At the an NMR calculation (GIPAW in PBEsol, calibrated on measured shifts) level, spinel zinc gallate (Fd-3m, No. 227) (element: Ga) shows an average ⁷¹Ga chemical shift of 94 ppm.